Calculated properties

crystal & case & method & remark & solute segregation energy with respect to the most stable solute site in bulk Mo (negative for attraction) [eV] \\
\hline
O interstitial at the asymmetric Σ33 (-2 -13 5)/(-3 -3 2) grain boundary in bcc Mo (misorientation angle 33.6°) & 90 sites prescreened with a machine-learned potential, this one at rank 57 from the most stable, 0.72 solute atoms per square nanometre & r2SCAN meta-GGA & not checked against measurements & -0.90 \\